Calculated properties

Calculations on a Nb atom (bonded to 4 N) of gaseous (tert-butylimido)tris(diethylamido)niobium (Nb(NtBu)(NEt2)3) (isolated molecule) with r2SCAN ΔSCF on r2SCAN+rVV10 geometries (remark: its lab check passed, but lacked some of these elements; its calibration, in a metal, may not carry over; less sure for a transition metal in a compound) yield a Nb 3d5/2 binding energy (referenced to the vacuum level, calibrated to one measured line) of 209.71 eV.

With RPBE ΔSCF on r2SCAN+rVV10 geometries, we obtain for a surface Nb atom (bonded to 14 Nb; 2.2 Å below the surface's top heavy atom; one of 16 alike) of bare Nb(110) (remark: its lab check passed, but had no case like this) a Nb 3d5/2 core-electron binding energy (CEBE) from EF on a scale anchored to one measured line of 202.35 eV and a Nb 3d5/2 binding energy shift relative to the substrate peak of 0.08 eV.